Computed values

detailed balance with unit sticking on rev-vdW-DF2 run on SiI3N(CH3)2 adsorbed on Si-terminated TaSi2(10-12) (remark: this method missed its lab check on binding energies) finished: log10 of the desorption rate constant in s⁻¹ (200 °C) = 9.4, log10 of the desorption rate constant in s⁻¹ (300 °C) = 11.0, log10 of the desorption rate constant in s⁻¹ (400 °C) = 12.1
ωB97X-D3(BJ) run on reactant complex of the gas-phase abstraction Pt(MeCp)(CH3)3 + NH2 → Pt(MeCp)(CH2)(CH3)2 + NH3, total electron spin 1/2 finished: entropy at 298 K and 1 bar relative to the separated reactants = -124.6 J/(mol K), total Hirshfeld charge on the first reactant's atoms = 0.00 e, net spin population on the first reactant's atoms = 0.02
HSE06 on r2SCAN geometries run on a-In-Zn-O (cation ratio In:Zn = 1:3), O atom (bonded to 1 In and 3 Zn; 3.30 Å from the defect) at an O vacancy (charge 0; the missing O was bonded to 4 Zn; nearest metals Zn at 1.5 Å, Zn at 1.9 Å, Zn at 2.2 Å, Zn at 2.3 Å and Zn at 3.3 Å) (remark: such values missed their lab check; a learned potential made the glass; includes a lasting rearrangement of the glass) finished: quadrupole coupling C_Q of ¹⁷O = -2.29 MHz
r2SCAN+rVV10 on rescaled r2SCAN geometries run on TiSi2 (Fddd), carbon interstitial, p(CH4) = p(H2) = 1 bar, assuming no compound formation (remark: not checked against measurements) finished: log10 of the solubility in C atoms per host atom (100 °C) = -32.4, log10 of the solubility in C atoms per host atom (400 °C) = -15.6, log10 of the solubility in C atoms per host atom (800 °C) = -7.5
r2SCAN run on Ga2O3 (C2/m), β-Ga2O3 structure, b < c < a, β = 104°, uniaxial tensile stress along [001] finished: transverse strain (perpendicular to the load and to [010], at 1% tensile strain) = -0.7 %, transverse strain (perpendicular to the load and to [010], at 2.5% tensile strain) = -1.6 %, transverse strain (perpendicular to the load and to [010], at 5% tensile strain) = -3.5 %, transverse strain (perpendicular to the load and to [010], at 6.2% tensile strain) = -4.5 %, transverse strain (perpendicular to the load and to [010], at 7.5% tensile strain) = -5.8 %, transverse strain (perpendicular to the load and to [010], at 7.8% tensile strain) = -6.3 %
HSE06 run on 3C-SiC (F-43m), vacancy of C next to a vacancy of Si, 3C polytype, charge 0, spin 1, about C3v symmetry finished: net spin on all the C atoms = 1.90 electrons, net spin on all the Si atoms = 0.10 electrons
r2SCAN+rVV10 run on amorphous SiO2 (low density), one Ne atom, at the bottleneck of one simulation cell, centered 2.93 Å from the nearest atom of the unperturbed glass, shortest guest–host contact Ne···O 2.95 Å (remark: the glass is a bond-switching model; a lower path may be missing; the top is approximate, as no saddle converged) finished: length of the hop over the barrier = 3.0 Å, largest net move of an atom of the glass in the hop over the barrier = 0.0 Å, barrier of that single hop from its shallower side (at coarser settings) = 0.01 eV, barrier of that single hop from its deeper side (at coarser settings) = 0.03 eV
HSE06 on r2SCAN geometries run on In2O3 in the amorphous state, In atom (bonded to 6 O at 2.10 to 2.27 Å), defect-free, melt-quenched sample 2 (remark: such values missed their lab check, which had only other elements; a learned potential made the glass; the sign means little, as η is near 1) finished: quadrupole coupling C_Q of ¹¹⁵In = -134 MHz